Simulation summary

We ran GGA-PBEsol on AlN (aluminum nitride) and found that its G_Hill is 119.8 GPa, its Young's modulus (Voigt–Reuss–Hill average) is 300.1 GPa, its elastic stiffness constant C11 is 381.4 GPa, its elastic stiffness constant C12 is 137.7 GPa and its elastic stiffness constant C13 is 107.4 GPa. In the lab, it shows a shear modulus of 131 GPa (ceramic, average over several tests, plate impact tests), a Young's modulus of 350 GPa (typical value), a C11 of 410 GPa, a C12 of 149 GPa (wurtzite, 298 K) and a C13 of 100 GPa.
When AgMo2Pt (Pmm2) is calculated with PET-OMAD-S (machine-learned potential), the G_Hill is 99.68 GPa, the Young's modulus (Voigt–Reuss–Hill average) is 263.0 GPa, the Hill-averaged Poisson ratio is 0.319, the isotropic aggregate VP is 5.275 km/s, the transverse sound velocity vt of the polycrystalline aggregate is 2.719 km/s and the Debye temperature from elastic constants is 365.6 K.